Formula	Space group	System	Method	Remark	Result
Ni₃Zn	Pm3̄m, #221	cell parameters taken from Ni₃Al	MACE-MPA-0 (machine-learned potential)	without LO-TO splitting	top zone-centre optical mode 263 cm-1
AgInGeS4	I-4	-	PET-OMat-S (machine-learned potential)	-	V/N 25.6 Å3/atom